In the lab, bulk PbO (litharge (α, tetragonal), P4/nmm) shows a band gap of 1.9 eV. When a 2D form of plumbous oxide (space group #129) (3 layers) is calculated with HSE06@PBE, the computed band gap is 2.44 eV.
When NiRu3Al4 (space group Im-3m) is calculated with r2SCAN, the shear sound speed (polycrystalline) is 4.042 km/s and the Debye temperature from elastic constants is 569.9 K.
When C2KLaO6 (space group #31) is calculated with PBEsol, the computed Eg (direct) is 3.952 eV.
When a neutral Sb monovacancy in As2Ga2InSb (space group #156) (24-atom cell) is calculated with PBE, the mean density of states in a window of roughly ±0.4 eV centred on EF is 0.106 states/eV per atom.
When Ge2Si4W3 (space group #139) is calculated with r²SCAN+rVV10, the mean density of states in a window of roughly ±0.4 eV centred on EF is 0.136 states/eV per atom.
We ran PBEsol on the (10-10) facet of δ′-niobium(III) nitride (7.7 Å film) (remark: doubtful: it includes the strain energy of another functional's geometry) and found that its E_surf is 2.47 J/m2.
We ran PBEsol on NbWTi2O8 (space group Pm) and found that its ΔEf is -2.72 eV/atom.
We ran HSE06 on a 2D form of bulk Janus 3R-MoSSe (2 layers) (remark: doubtful) and found that its electron affinity χ is 3.46 eV.
We ran PBE on CGeSiSn (space group #156) and found that its a is 3.748 angstrom and its unit-cell parameter c is 6.237 angstrom.
We ran SevenNet-l3i5+D3(BJ) (machine-learned potential) on neutral interstitial Ta in ditantalum pentoxide (space group #55) (28-atom cell, O-rich) and found that its formation energy E_f is 12.82 eV.
We ran PBEsol on AlInN2 (space group #156) and found that its a is 3.307 angstrom and its unit-cell parameter c is 5.454 angstrom.
We ran LDA on the (10-10) facet of CdMg10Pb (space group #189) (4.8 Å film) and found that its vacuum work function is 3.08 eV.
When neutral antisite Na on the Y sublattice (site 2 of 2) in LiNaO4Y2 (space group #4) (32-atom cell, from the pure elements) is calculated with PBEsol, the formation energy E_f is 8.99 eV.
When a 2D form of α-titanous chloride (space group #148) (2 layers) is calculated with rev-vdW-DF2, the magnetic moment is 0.25 Bohr magnetons per atom.
We ran PBE on Zr4Co4Bi3Sb (space group P-43m) (remark: doubtful: it includes the strain energy of another functional's geometry) and found that its energy of mixing ΔE_mix (reference states: ZrCoBi and ZrCoSb, both in space group F-43m) is 2.678 meV atom⁻¹.
We ran r2SCAN on the (010) facet of alpha-divanadium pentoxide (11.7 Å film) and found that its E_surf is 0.77 J/m2.